Calculated properties

r2SCAN with semicore states predicts that a Ga atom (bonded to 4 O at 1.83 to 1.93 Å) in amorphous InGaZnO4 of low density (4.75 g/cm³) (defect-free, quenched sample 6) (remark: such values missed their lab check; a learned potential made the glass) has a ⁷¹Ga quadrupolar coupling constant C_Q of 24.9 MHz.